Computed values

* rutile TiO2, Ti-site Pd, charge -2, spin 1, about D2h symmetry, nucleus: Ti with 6 O at 1.86 to 2.03 Å, 3.53 Å from the atom with the most spin, mean of 4 alike: DD-PBE0 on HSE06 geometries (remark: not checked against measurements) quadrupole coupling constant eQV_zz/h for titanium-47 16.9 MHz
* NbN (space group P-6m2, hexagonal), N-site Au, chemical potentials bounded by the elemental phases or spontaneous vacancy formation, competing compounds not considered: optB86b-vdW on r2SCAN geometries (remark: not checked against measurements) Au impurity formation energy in the Nb-rich limit, referenced to bulk Au 8.22 eV, Au impurity formation energy in the N-rich limit, referenced to bulk Au 10.89 eV
* cleavage of the Si-N bond in Si(NH2)3-NH2 (a Si3N4 model cluster) by aqueous F⁻, no extra explicit waters, [etchant] = 1 mol/L, by an associative mechanism: PBE0-D3(BJ)/SMD//B3LYP-D4 (remark: this method missed its lab check; the change with temperature is unreliable; with so few waters the barrier may be far off; ωB97M-V's Si-N barriers are far below those from measured etch rates) log10 of the Eyring rate constant per bond (s⁻¹) at 80 °C and 1 M etchant -3.8
* initially bare 4H-SiC(11-20), after adsorbing 3.7 Cl per nm², reaction 1/2 Cl2(g) → Cl(surface), 1.07 nm² cell: rev-vdW-DF2//r2SCAN+rVV10 (remark: r2SCAN+rVV10 missed its lab check on metals) mean ΔE_rxn from zero up to this coverage -2.16 eV, avg. reaction energy, initial coverage 1.9 nm⁻², final coverage as stated -2.14 eV
* c-In2O3, complex of In-site Sn and O-site N, charge state 0, C1 symmetry: r²SCAN N-Sn bond distance at the defect site 2.070 Å, net spin magnetic moment 0 Bohr magnetons
* partially F-exchanged GaN(10-10) (2.0 OH per nm² replaced by F), originally with one OH on each top Ga and one H on each top N, reaction OH(surface) + HF(g) → F(surface) + H2O(g), 0.99 nm² supercell: HSE06//r2SCAN+rVV10 (remark: not checked against measurements) mean ΔE_rxn from zero up to this coverage -0.29 eV, avg. reaction energy, initial coverage 1.0 nm⁻², final coverage as stated -0.29 eV
* amorphous In-Ga-Zn oxide (In:Ga:Zn = 1:2:1), Zn atom (bonded to 4 O at 1.88 to 2.06 Å), defect-free, quenched sample 5: r2SCAN with semicore states (remark: such values missed their lab check; a learned potential made the glass) ⁶⁷Zn quadrupole coupling constant (C_Q) 30.7 MHz
* amorphous indium gallium oxide with an atomic In:Ga ratio of 1:2, O atom (neighbours Ga at 1.81 Å (which has 4 O), Ga at 1.95 Å (5 O), In at 2.22 Å (6 O); 2.66 Å from the defect) at an O vacancy (charge 0; the missing O was bonded to 1 In and 3 Ga; nearest metals Ga at 1.6 Å, Ga at 1.7 Å, Ga at 2.3 Å, In at 2.7 Å and Ga at 3.2 Å): r2SCAN with half a core hole (remark: such values missed their lab check; a learned potential made the glass) O K-edge XANES onset shift (same atom, with defect minus without) -0.60 eV, defect-induced shift of the same atom's O K-edge absorption centroid -0.28 eV
* substitutionally Mo-doped Zn2SnO4 (P4122) (6.25% of Zn sites, 1.5×10²¹ cm⁻³), periodic supercell, dopant charge state q = 0, site next to 6 O, undoped r2SCAN cell parameters, SOC not included: r²SCAN (remark: not checked against measurements) theoretical centre of gravity of the majority-spin impurity band in the band gap above the top of the valence band 1.89 eV, theoretical lower edge of the majority-spin in-gap impurity band relative to the VBM 1.69 eV, theoretical height of the majority-spin in-gap dopant band top above the VB edge 2.04 eV, electron occupancy of the in-gap impurity band in the majority-spin channel 100 %, degree of localisation on Mo of the majority-spin impurity band in the gap 78 %, combined contribution of the sites adjacent to the Mo dopant to the spin-majority defect band in the gap 13 %
* gas-phase dissociative electron attachment e⁻ + SbMe2(OiPr) → SbMe2⁻ + OiPr: B2GP-PLYP-D3(BJ)//ωB97X-D3(BJ) (remark: not checked against measurements) thermodynamic threshold energy at 0 K 2.28 eV
* ZB ZnS(110) at a coverage of 1 H2S per top-layer Zn (2/3 as H2S*, 1/3 as SH* + H*), band of the S-H stretch of weakly hydrogen-bonded SH2 bonded to Zn (the 4th highest in wavenumber of 4 such; one mode per cell), 1.2 nm² surface cell: rev-vdW-DF2 average interatomic distance in the bonds that stretch 1.385 Å
* gas-phase proton-transfer reaction AlH(CH3)2 + H2 → AlH2(CH3) + CH4: PW6B95-D3(BJ)//ωB97X-D3(BJ) ΔH_rxn at 298 K -14.6 kJ/mol